## NiSi2 [#225], iridium-for-nickel substitution
optB86b-vdW on r²SCAN geometries results
remark: not checked against measurements
defect formation energy of dissolved Ir, chemical potentials fixed by bulk Ir and bulk Ni: -0.58 eV

## CoSi [#198], one B atom captured by the Si monovacancy, 7 Co and 6 Si around B, counting Si vacancy formation relative to pure Si, B chemical potential set by its α-rhombohedral phase
PBEsol on rescaled r²SCAN geometries results
remark: not checked against measurements
solution energy without ZPE correction: 1.74 eV

## vitreous Al3O3N, one Ne atom, min.-energy site, 1 cell, d(center–nearest atom) = 2.2 Å in pristine glass, min. contact d(Ne···O) = 2.36 Å
rev-vdW-DF2 on r²SCAN+rVV10 geometries results
remark: not checked against measurements; a learned potential made the glass
binding energy of the dissolved species in the host (free gas as zero, negative if bound): 0.77 eV

## MoN [#62], tantalum in an interstitial position
RPBE on r²SCAN geometries results
remark: not checked against measurements; the perfect host can distort, which makes this less sure; it pushes an atom of Mo off its site
heat of solution of Ta from bulk tantalum: 6.56 eV

## TaSi2 [#180], indium in an interstitial position
r2SCAN meta-GGA results
remark: not checked against measurements; it pushes an atom of Si off its site
heat of solution of In from bulk indium: 5.75 eV

## HfC [#225], silicon-for-carbon substitution
RPBE on r²SCAN geometries results
remark: not checked against measurements
heat of solution of silicon (references: bulk Si, diamond-phase carbon): 3.06 eV

## Mo3Al [#223], bismuth-for-molybdenum substitution, chemical potentials bounded by the elemental phases or spontaneous vacancy formation, competing compounds not considered
RPBE on r²SCAN geometries results
remark: not checked against measurements
solution energy of Bi under Mo-rich conditions, relative to bulk Bi: 3.99 eV
solution energy of Bi under Al-rich conditions, relative to bulk Bi: 3.69 eV

## MoC [#187], manganese-for-carbon substitution, chemical potentials bounded by the elemental phases or spontaneous vacancy formation, competing compounds not considered
PBEsol on r²SCAN geometries results
remark: not checked against measurements
solution energy of Mn under Mo-rich conditions, relative to bulk Mn: 3.98 eV
solution energy of Mn under C-rich conditions, relative to bulk Mn: 4.43 eV

## an extra La atom in amorphous MgAl2O4, charge +3, Fermi level at mid-gap, mean over cells' lowest sites
r²SCAN+rVV10 on r²SCAN geometries results
remark: not checked against measurements; a learned potential made the glass
insertion energy relative to bulk La: -3.53 eV
solution energy relative to a free La atom: -7.75 eV

## ZrSi2 [Cmcm], S trapped at a vacancy of Si, the lowest of the inequivalent Si sites, S next to 8 Si and 4 Zr, including the vacancy's formation, S taken from S2 gas, removed Si referred to the pure element
r²SCAN+rVV10 on rescaled r²SCAN geometries results
remark: not checked against measurements
solution energy without ZPE correction: -0.39 eV
heat of solution with the ZPE correction calculated in r2SCAN: -0.38 eV

## Ti [#194], Ar–vacancy complex, Ar coordinated by 12 Ti, vacancy formation energy included, referenced to Ar gas
PBEsol on rescaled r²SCAN geometries results
remark: not checked against measurements
solution energy without ZPE correction: 5.48 eV
heat of solution with the ZPE correction calculated in r2SCAN: 5.50 eV

## Nb2N [#162], beryllium in an interstitial position
optB86b-vdW on r²SCAN geometries results
remark: not checked against measurements
heat of solution of Be from bulk beryllium: 1.96 eV